With PW91, we obtain for cubic PZO a VRH shear modulus G of 77.86 GPa, a VRH-averaged elastic modulus E of 200.6 GPa, an elastic constant C11 of 291.9 GPa, an elastic constant C12 of 90.34 GPa and an elastic constant C44 of 65.46 GPa. In experiments on PbZrO3 (Pm-3m), the C11 is 212 GPa (cubic perovskite, single crystal, paraelectric phase, 151 K above Tc, slightly clamped, Brillouin light scattering) and the C44 is 62.6 GPa (cubic perovskite, single crystal, paraelectric phase, close to the antiferroelectric transition temperature, Brillouin light scattering).

Calculations on InGaTe2 [P4/mmm] with PET-MAD-S 1.6 (machine-learned potential) yield a VRH shear modulus G of 21.62 GPa, a VRH-averaged elastic modulus E of 55.48 GPa, an elastic constant C11 of 70.20 GPa, an elastic constant C12 of 34.92 GPa, an elastic constant C13 of 22.94 GPa and an elastic constant C33 of 82.06 GPa.